Computed values

## rhombohedral antimony triiodide (space group R-3, #148), (0001) biaxial strain, ε∥ = +1%, ε⊥ = 0
PBE results
calculated smallest direct gap: 2.008 eV
measured: unstrained SbI3 (R-3): band gap = 2.3 eV

## HgZn3S3Se (space group P3m1, #156)
optB88-vdW results
calculated smallest direct gap: 0.998 eV

## rutile hafnium oxide (space group P42/mnm, #136)
AM05 results
calculated smallest direct gap: 3.882 eV
measured: HfO2 (phase not stated): smallest direct gap = 5.9 eV

## Sc4Al3N7 (space group C2/m, #12)
HSE06 results
calculated smallest direct gap: 2.354 eV

## CdMgSTe (space group R3m, #160), biaxial ε∥ = +2%, (10-10) plane
GLLB-SC results
calculated smallest direct gap: 1.728 eV

## Ga4TeSe2S (space group Cm, #8)
HSE06@PBE results
calculated smallest direct gap: 1.274 eV

## Li2TaNbO6 (space group R3, #146), (0001) biaxial strain, ε∥ = +3.6%, ε⊥ = 0
PBE results
calculated smallest direct gap: 3.452 eV

## HfPtS4 (space group P2/m, #10)
LDA results
calculated smallest direct gap: 0.858 eV

## In3GaO6 (space group R3, #146)
GW (G0W0 from PBE) results
calculated smallest direct gap: 2.310 eV

## Cd2SiMoO7 (space group Cm, #8)
HSE06 results
calculated smallest direct gap: 3.871 eV

## NaCaLaBr6 (space group P312, #149)
PBEsol results
calculated smallest direct gap: 3.834 eV

## Al5P2As3 (space group R3m, #160), biaxial ε∥ = -0.5%, (0001) plane
PBE results
calculated smallest direct gap: 2.081 eV